First-principles data

crystal, symmetry, case, functional, calculated smallest direct gap [eV]
Ge3Cl2Br4, P-3m1, +3.6% biaxial strain in the (0001) plane, LDA, 2.164
CaPb2Hf3O9, Cmmm, at 1.5 GPa, HSE06, 4.292
AuCl₃, P2₁/c, -1.5% uniaxial strain parallel to [100], evGW0@r²SCAN, 4.086
C₃H₉ClSi, P2₁/m, at 8 GPa, r²SCAN+D3(BJ)-ATM, 6.615